Compound & Symmetry & Case & Theory & Result \\
\hline
tetragonal copper tin oxide CuSn2O3 & No. 99 & uniaxially strained by +0.75% along [110] & DFT (LDA) & DOS within ~0.4 eV of EF 0.333 states/eV per atom \\
tetragonal Au-Zn compound Au5Zn3 & No. 123 & external pressure of 5 GPa & DFT-r2SCAN & calculated energy gap 0.00 eV \\
orthorhombic Ga2O8SbTa & No. 65 & external pressure of 9 GPa & r²SCAN0 & calculated smallest direct gap 4.880 eV \\
γ-CuTi & No. 129 & strained +0.75% in shear between [001] and [100] & MS1 & calculated energy gap 0.00 eV \\